According to DFT-HSE06, SrTiH4 in R-3m (at a pressure of 4 GPa) has an electronic density of states near the Fermi level (within about 0.2 eV) of 0.180 states/eV per atom. At the DFT-PBEsol level, dizirconium silicide (Zr2Si) in P-62m shows an electronic density of states near the Fermi level (within about 0.2 eV) of 0.787 states/eV per atom and an energy relative to the P4/nmm phase of -48.40 meV atom⁻¹. According to DFT-r2SCAN, PtCuAl in Imma has an electronic density of states near the Fermi level (within about 0.2 eV) of 0.366 states/eV per atom. At the DFT (LDA) level, CoCu4In in F-43m shows an electronic density of states near the Fermi level (within about 0.2 eV) of 0.777 states/eV per atom, a spin polarisation in the vicinity of the Fermi level of -46.81 % and a highest spin moment of any atom of 0.956 Bohr magnetons. According to DFT-PBEsol, MnCr2SiSe6 in R3 (ε_biax = -1% in the (0001) plane) has an electronic density of states near the Fermi level (within about 0.2 eV) of 0.431 states/eV per atom, a spin polarisation in the vicinity of the Fermi level of 42.72 %, a highest spin moment of any atom of 3.444 Bohr magnetons, a strain-induced change in total energy of 1.561 meV atom⁻¹ and an average in-plane stress (σ_xx + σ_yy)/2 (tensile > 0) of -1.307 GPa. At the DFT-PBEsol level, Ta3Cu2 in I4/mmm shows an electronic density of states near the Fermi level (within about 0.2 eV) of 0.568 states/eV per atom, a polycrystalline shear modulus in the Voigt-Reuss-Hill approximation of 72.26 GPa, a VRH-averaged elastic modulus E of 193.2 GPa, an elastic stiffness constant C11 of 256.8 GPa, an elastic stiffness constant C12 of 183.1 GPa and an elastic stiffness constant C13 of 149.2 GPa. According to SCAN+rVV10, ScPt5Sb in P4/mmm (at a pressure of 3 GPa) has an electronic density of states near the Fermi level (within about 0.2 eV) of 0.179 states/eV per atom. According to DFT-r2SCAN, Au3Sb in Pm-3m has an electronic density of states near the Fermi level (within about 0.2 eV) of 0.295 states/eV per atom and a mean Fermi velocity ⟨v_F⟩ of 10.54 10⁵ m/s.